[one-shot HSE06 on r²SCAN+rVV10 orbitals and geometries] unsupported (210) thin film of brookite-phase TiO2 with 2 cation layers, pristine surface, indexed using lattice parameters 9.2, 5.4 and 5.1 Å (remark: not checked against measurements): surface energy σ (mean of both faces) = 0.65 J/m²